Within r2SCAN on HSE06 geometries, sulfur substituting for oxygen complexed with copper at an interstitial site in monoclinic HfO2 (charge 0, spin 1/2, on the O site with 3 Hf at a mean 2.08 Å, about C1 symmetry) (remark: this charge is never the stable one) is found to have a net spin on all the Cu atoms of 0.28 electrons, a net spin on all the Hf atoms of 0.35 electrons, a net spin on all the O atoms of 0.37 electrons and a net spin on all the S atoms of 0.01 electrons.

Within r2SCAN on HSE06 geometries, aluminum substituting for silicon complexed with nitrogen substituting for oxygen in HfSiO4 (#141) (charge +1, spin 1/2, about C1 symmetry, nucleus: Hf with 8 O at 2.04 to 2.42 Å, 3.32 Å from the atom with the most spin) (remark: this charge is never the stable one) is found to have a net spin on the atom (in its Voronoi cell) of 0.005 electrons.

A Zn atom (bonded to 4 O; 3.50 Å from the defect) at interstitial H (charge -1; as a hydroxyl; nearest metals Zn at 2.4 Å, Ga at 2.4 Å, Zn at 2.5 Å, Zn at 2.6 Å and Ga at 2.6 Å) in a-In–Ga–Zn–O with cation ratio In:Ga:Zn = 1:3:6 was studied in LAK on r2SCAN geometries (remark: such values missed their lab check; a learned potential made the glass; metals trap two of the electrons, and in HSE06 such forms are almost never as stable as charge +1; includes a lasting rearrangement of the glass), where its quadrupole coupling C_Q of ⁶⁷Zn equals 34.1 MHz.

An O atom (bonded to 2 In, 1 Ga and 1 Zn; 3.08 Å from the defect) at an O vacancy with one H 3.7 Å away (charge -1; as H on metal; the missing O was bonded to 4 In; the metals nearest to the vacant site are Ga at 1.7 Å, In at 1.7 Å, In at 1.8 Å, In at 3.2 Å and Zn at 3.6 Å) in amorphous In-Ga-Zn oxide (In:Ga:Zn = 4:1:1) was studied in r2SCAN (remark: such values missed their lab check; a learned potential made the glass; it may ionize in a larger cell; metals trap two of the electrons, and in HSE06 such forms are almost never as stable as charge +1; the sign means little, as η is near 1), where its quadrupole coupling C_Q of ¹⁷O equals 1.26 MHz and its field-gradient asymmetry η equals 0.99.

the reaction Ru(C2H5)Cp(CO)2* → Ru(C2H4)Cp(CO)2* + H* on Ru(0001) precovered with 10.1 O per nm² (1.59 nm² cell) was studied in harmonic transition-state theory on r2SCAN+rVV10//rev-vdW-DF2 (remark: the same calculation in rev-vdW-DF2 missed its lab check on clean surfaces' barriers; may be too fast, as any rise to the separated fragments isn't counted), where its log10 of the forward rate constant in s⁻¹ (200 °C) equals 2.9, its log10 of the forward rate constant in s⁻¹ (300 °C) equals 5.0 and its log10 of the forward rate constant in s⁻¹ (400 °C) equals 6.5.

In–O bond cleavage in In(OH)2(H2O)-OIn(OH)2(H2O) (a cluster model of In2O3) by Cl⁻ in aqueous solution (3 further explicit waters, etchant at 1 mol/L, a path on which the metal first binds the new group) was studied in ωB97M-V/SMD//B3LYP-D4 (remark: this method missed its lab check; the metal has fewer neighbors than in many solids, so may react far more easily than its film; the metal may hold too few waters; ωB97M-V's barriers on metals are below measured ones; forms with a further bridge, which can be much lower, were left out), where its Gibbs energy barrier at 25 °C (largest rise from the reactants or any minimum reached first) equals 42.1 kJ/mol and its log10 of the Eyring rate per bond in s⁻¹ (25 °C, 1 mol/L of etchant) equals 5.4.

The reaction Ge-Se + H2O → Ge-OH + H-Se of one molecule with one Ge-Se bond in GeSe glass (at one 2.43 Å bond picked for a low transition state, with the attacked Ge bonded to 2 Se and 2 Ge, and the leaving Se to 2 Ge at an angle of 94° to the bond) was studied in r2SCAN+rVV10 (remark: a learned potential made the glass), where its zero-point correction to the energy of the molecule beside the bond before it reacts (relative to the free gas and the empty glass) equals 0.06 eV and its zero-point correction to the reaction energy (from the free gas and the empty glass) equals -0.01 eV.

B1-phase GaN with Li occupying 8.33% and Si occupying 16.7% of cation sites (stress-free, one quasi-random Ga36Si8Li4N48 cell) was studied in r2SCAN+rVV10, where its volume per cation site equals 18.16 Å³.

a 3-atom Mg cluster on bare InP(110) (lowest flat-lying form) was studied in r2SCAN+rVV10 (remark: may include a change of the surface itself; the flat form isn't level), where its shortest Mg-Mg distance within the cluster equals 3.09 Å, its shortest distance to a surface P atom equals 2.53 Å, its net Bader charge on the cluster equals 4.07 e, its net Hirshfeld spin moment on the cluster equals 0.0 μB and its adhesion energy against the free cluster frozen in this shape (positive if bound) equals 5.00 eV.

Within HSE06 ΔSCF on r2SCAN+rVV10 geometries, an O atom (in C2H3O2; bonded to C, and to Al of the surface; accepting an H bond from O; one of 2 alike) of reacted acetic acid (split into C2H3O2 (on Al) and H (on O)) on clean α-Al2O3(1-102) surface (coverage 0.82 per nm²) (remark: other products may be lower) is found to have a core-level O 1s binding energy (from the vacuum level of the adsorbate-free surface, calibrated to one measured line) of 537.70 eV and a core-level O 1s binding-energy shift (relative to the substrate's own line) of 1.80 eV.

the sublimation Hf2(acac)2(OiPr)6(s) → Hf2(acac)2(OiPr)6(g) (molecular crystal, space group P-1, 1 formula unit per primitive cell, hypothetical packing copied from the Zr analogue) was studied in r2SCAN+rVV10//rev-vdW-DF2 (remark: the same calculation in rev-vdW-DF2 missed its lab check on differences between like compounds), where its static sublimation energy (no vibrations) equals 174.7 kJ/mol and its sublimation enthalpy at 298 K equals 172.5 kJ/mol.

Within r2SCAN, an O atom (bonded to 3 In; 2.76 Å from the defect) at interstitial H (charge -1; as a hydroxyl; nearest metals Ga at 2.5 Å, In at 2.7 Å, In at 2.8 Å, In at 3.0 Å and In at 3.1 Å) in amorphous In-Ga oxide (In:Ga = 2:1) (remark: such values missed their lab check; a learned potential made the glass; it may ionize in a larger cell; metals trap two of the electrons, and in HSE06 such forms are almost never as stable as charge +1; includes a lasting rearrangement of the glass) is found to have a quadrupole coupling C_Q of ¹⁷O of 6.58 MHz and a field-gradient asymmetry η of 0.41.